Computed values

formula; system; functional; onsite force constant Φii of the zinc atom along any direction [eV/Å²]
β-silicon carbide; Zn_Si defect, charge state -2; PBEsol; 12.6